Calculations on the gas-phase reaction HfCpCl3 + Si(NH2)(OSiH3)3 → Hf(NH2)Cl3 + Si(OSiH3)3(cyclo[CHCHCHCHCH]) (second reactant: a molecular model of an amino group on oxide; surface modeled: silicon oxynitride) with PBE0-D3(BJ)//ωB97X-D3(BJ) (remark: not checked against measurements) yield a reaction enthalpy ΔH_r (298 K) of 129.6 kJ/mol.
With CCSD(T)//ωB97X-D3(BJ), we obtain for gas-phase ligand exchange between BBr3 and Zn(C2H5)2 to form BBr2CH2CH3 and Zn(C2H5)Br (remark: not checked against measurements) a reaction enthalpy ΔH_r (298 K) of -133.8 kJ/mol.
With CCSD(T)//PBE0-D3(BJ), we obtain for the gas-phase reaction CH3NNH → CH3NN + H (remark: not checked against measurements) a heat of reaction, ΔH, at 298 K of 274.2 kJ/mol.
Calculations on the gas-phase reaction CF2CCHC(CF2)OH → CF2CCHC(CF2)O + H with CCSD(T)//PBE0-D3(BJ) yield a heat of reaction, ΔH, at 298 K of 346.6 kJ/mol.
With ωB97M-V//ωB97X-D3(BJ), we obtain for the gas-phase protolysis Rh(C2H4)2Cp + CH3OH → Rh(C2H4)2(CH3O) + CpH (remark: this method missed its lab check on transition metals' reaction enthalpies) a reaction enthalpy ΔH_r (298 K) of 167.9 kJ/mol, a ΔG_rxn (100 °C, 1 bar) of 162.9 kJ/mol, a ΔG_rxn (200 °C, 1 bar) of 161.6 kJ/mol, a ΔG_rxn (300 °C, 1 bar) of 160.4 kJ/mol and a ΔG_rxn (400 °C, 1 bar) of 159.2 kJ/mol.
With ωB97M(2)//PBE0-D3(BJ), we obtain for the gas-phase reaction Ru(acac)2(cod) + H2 → RuH(acac)(cod) + Hacac (acac: acetylacetonato, cod: 1,5-cyclooctadiene) (remark: not checked against measurements) a ΔrH(298 K) of 83.9 kJ/mol.
Calculations on the gas-phase reaction InH2(OiPr) → InH + iPrOH with ωB97M(2)//PBE0-D3(BJ) (remark: not checked against measurements) yield a ΔrH(298 K) of 44.7 kJ/mol.
Calculations on the abstraction ZnCl2(g) + SiH3(g) → ZnCl(g) + SiH3Cl(g) with r2SCAN-D4//ωB97X-D3(BJ) yield a reaction enthalpy ΔH_r (298 K) of -21.9 kJ/mol.
Calculations on the gas-phase reaction CH3CH2OH → C2H4 + H2O with ωB97M-V//PBE0-D3(BJ) (remark: not checked against measurements) yield a heat of reaction, ΔH, at 298 K of 51.9 kJ/mol.
Calculations on the gas-phase reaction NbHCl4 → NbCl3 + HCl with CCSD(T)//PBE0-D3(BJ) (remark: not checked against measurements) yield a ΔrH(298 K) of 160.7 kJ/mol.
With ωB97M-V//ωB97X-D3(BJ), we obtain for the insertion reaction RuOF4 + SiH2 → RuO(SiH2F)F3 in the gas phase (remark: this method missed its lab check on transition metals' reaction enthalpies; a species has a lower, rearranged form) a reaction enthalpy ΔH_r (298 K) of -454.7 kJ/mol, a ΔG_rxn (100 °C, 1 bar) of -402.8 kJ/mol, a ΔG_rxn (200 °C, 1 bar) of -388.2 kJ/mol, a ΔG_rxn (300 °C, 1 bar) of -373.7 kJ/mol and a ΔG_rxn (400 °C, 1 bar) of -359.2 kJ/mol.
With CCSD(T)//PBE0-D3(BJ), we obtain for the gas-phase reaction Al(C2H5)2(hfac) → AlH(C2H5)(hfac) + C2H4 (hfac: hexafluoroacetylacetonate) (remark: not checked against measurements) a heat of reaction, ΔH, at 298 K of 120.1 kJ/mol.
With r2SCAN-D4//PBE0-D3(BJ), we obtain for the gas-phase reaction Se(NEt2)2 + NH3 → Se(NH2)(NEt2) + HNEt2 (remark: not checked against measurements) a ΔrH(298 K) of 10.5 kJ/mol.
Calculations on the gas-phase reaction ScCp3 + HF → ScCp2F + CpH with CCSD(T)//PBE0-D3(BJ) (remark: not checked against measurements) yield a ΔrH(298 K) of -93.6 kJ/mol.
With PW6B95-D3(BJ)//ωB97X-D3(BJ), we obtain for the insertion reaction Zn(CH3)2 + SiCl2 → Zn(SiCl2CH3)(CH3) in the gas phase a reaction enthalpy ΔH_r (298 K) of -183.4 kJ/mol.
With PBE0-D3(BJ), we obtain for the gas-phase reaction SiHMe3 → SiMe2 + CH4 a ΔrH(298 K) of 229.5 kJ/mol and an entropy change of the reaction at 298 K and 1 bar of 157 J/(mol K).
Calculations on the abstraction SiH(CH3)3(g) + OH(g) → SiH(CH2)(CH3)2(g) + H2O(g) with PBE0-D3(BJ)//ωB97X-D3(BJ) yield a reaction enthalpy ΔH_r (298 K) of -67.0 kJ/mol.
Calculations on the reaction MoCl4(g) + SiH2Cl2(g) → Mo(SiHCl2)Cl3(g) + HCl(g) with r2SCAN-D4//ωB97X-D3(BJ) (remark: not checked against measurements) yield a reaction enthalpy ΔH_r (298 K) of 80.6 kJ/mol.
Calculations on the gas-phase reaction SbH3 → SbH + H2 with r2SCAN-D4//PBE0-D3(BJ) (remark: not checked against measurements) yield a ΔrH(298 K) of 99.5 kJ/mol.
With PBE0-D3(BJ)//ωB97X-D3(BJ), we obtain for the vapor-phase conversion of TaCl5 to Ta(N(CH3)2)Cl4 by protonolysis with HN(CH3)2 (byproduct HCl) (remark: the same calculation in ωB97M-V missed its lab check on transition metals' reaction enthalpies) a reaction enthalpy ΔH_r (298 K) of 6.4 kJ/mol.
With CCSD(T)//ωB97X-D3(BJ), we obtain for the gas-phase ligand exchange ZnCl2 + SiH3N(CH3)2 → Zn(N(CH3)2)Cl + SiH3Cl (remark: not checked against measurements) a reaction enthalpy ΔH_r (298 K) of 68.7 kJ/mol.
With ωB97M(2)//PBE0-D3(BJ), we obtain for the gas-phase reaction Rh(EtCp)(CO)2 → Rh(EtCp)(CO) + CO (remark: not checked against measurements; a ground state's spin is unsure) a heat of reaction, ΔH, at 298 K of 231.2 kJ/mol.
Calculations on the gas-phase reaction InH2(OiPr) → InH3 + Me2CO with ωB97M-V//PBE0-D3(BJ) (remark: not checked against measurements) yield a ΔrH(298 K) of 81.7 kJ/mol, a Gibbs free energy change of the reaction at 298 K and 1 bar of 37 kJ/mol, a Gibbs free energy change of the reaction at 500 K and 1 bar of 6 kJ/mol and a Gibbs free energy change of the reaction at 700 K and 1 bar of -24 kJ/mol.
With PBE0-D3(BJ)//ωB97X-D3(BJ), we obtain for the gas-phase protolysis CoCp(CO)2 + HI → CoI(CO)2 + CpH (remark: the same calculation in ωB97M-V missed its lab check on transition metals' reaction enthalpies) a reaction enthalpy ΔH_r (298 K) of 13.0 kJ/mol.
With CCSD(T)//ωB97X-D3(BJ), we obtain for the gas-phase ligand exchange Nb(CH3)3Cl2 + AlH3 → NbH(CH3)3Cl + AlH2Cl (remark: not checked against measurements) a reaction enthalpy ΔH_r (298 K) of 3.5 kJ/mol.
Calculations on the gas-phase oxidative insertion of Ru(tmm)(CO)2 into Si2H6 to form Ru(SiH3)2(tmm)(CO)2 (tmm: trimethylenemethane) with PW6B95-D3(BJ)//ωB97X-D3(BJ) (remark: the same calculation in ωB97M-V missed its lab check on transition metals' reaction enthalpies; the bond is only partly broken in the product) yield a reaction enthalpy ΔH_r (298 K) of -127.8 kJ/mol.
Calculations on the gas-phase reaction Al(C2H5)2(CH3) → Al(C2H5)(CH3) + C2H5 with RPBE//PBE0-D3(BJ) (remark: not checked against measurements) yield a heat of reaction, ΔH, at 298 K of 271.0 kJ/mol.
Calculations on the gas-phase reaction SiCl3(CH2CH2CH3) + SiF(OSiH3)3 → SiFCl2(CH2CH2CH3) + SiCl(OSiH3)3 (second reactant: a molecular model of a fluoride; surface modeled: silica) with PW6B95-D3(BJ)//ωB97X-D3(BJ) (remark: not checked against measurements) yield a reaction enthalpy ΔH_r (298 K) of 5.1 kJ/mol.
With r2SCAN-D4//PBE0-D3(BJ), we obtain for the gas-phase reaction Te(OEt)2 → Te(OH)(OEt) + C2H4 (remark: not checked against measurements) a ΔrH(298 K) of 69.5 kJ/mol.
With RPBE//PBE0-D3(BJ), we obtain for the gas-phase reaction PhMe → cyclo[CCHCHCHCHCH] + CH3 (remark: not checked against measurements) a heat of reaction, ΔH, at 298 K of 388.3 kJ/mol.
With PBE0-D3(BJ), we obtain for the gas-phase reaction Te(NEtMe)2 + H2O → Te(NEtMe)(OH) + HNEtMe (remark: not checked against measurements) a ΔrH(298 K) of 6.1 kJ/mol and an entropy change of the reaction at 298 K and 1 bar of 41 J/(mol K).
With CCSD(T)//PBE0-D3(BJ), we obtain for the gas-phase reaction Hf(MeCp)Et3 → Hf(MeCp)HEt2 + C2H4 (remark: not checked against measurements) a ΔrH(298 K) of 113.4 kJ/mol.